Computed values

Q: What does rev-vdW-DF2 give for H2 on NH-precovered Ru(0001) (9.8 NH/nm²) (in-plane cell area 1.02 nm²)?
A: The H-H bond length of the adsorbed species is 0.76 angstrom.

Task: estimate the G₀W₀@r2SCAN + r2SCAN relaxation energies result for interstitial Mo in ScAl7N8 (Cm) (an ordered alloy) (remark: a lower state may be missing; less sure for a partly filled d or f shell; the host's gap may be too narrow; not converged with the cell's size; not checked against measurements).
Answer: (0/1-) defect level above the top of the valence band 5.56 eV